Calculated properties

Formula	Space group	Functional	Result
BaAu11Ge	#12	r2SCAN	total DOS at the Fermi energy calculated with SOC 0.27 per eV per atom
Ni2MnSi	Fm-3m	r2SCAN	saturation magnetic polarisation Js 1.10 T; spin polarization ratio at the Fermi level -23 %
RbK2TlCl4	#10	r2SCAN+rVV10	average Bader charge of Rb 0.85 e; average Bader charge of K 0.85 e; average Bader charge of Tl 0.72 e; average Bader charge of Cl -0.82 e
Ca2CoZnN	#123	r2SCAN	average volume of calcium atoms by Bader partitioning 13.7 Å^3; average volume of cobalt atoms by Bader partitioning 19.1 Å^3; average volume of zinc atoms by Bader partitioning 29.4 Å^3; average volume of nitrogen atoms by Bader partitioning 13.8 Å^3
PrZn5	#191	r2SCAN	Pr 5d PDOS per atom integrated over occupied states 3.1; EF-referenced center of mass of the occupied Pr 5d partial DOS -2.14 eV; Zn 3d PDOS per atom integrated over occupied states 10; EF-referenced center of mass of the occupied Zn 3d partial DOS -7.65 eV
Ho3SbO3	#12	r2SCAN	C44 44.9 GPa; C55 54.6 GPa; C66 51.9 GPa; C15 7.0 GPa; C25 4.3 GPa; C35 -9.1 GPa
CdGa4P4S	#160	r2SCAN shifted to the HSE06 gap	refractive index extrapolated to infinite wavelength 2.86; high-frequency dielectric constant 8.16; 589 nm refractive index 3.13; optical birefringence (λ → ∞) 0.009; Δn at 589 nm 0.005; energy at which direct absorption first reaches 1 per micrometre 2.51 eV
HfCuGe	#62	r2SCAN	reflectance dip wavelength 680 nm; minimum reflectance of the dip 47 %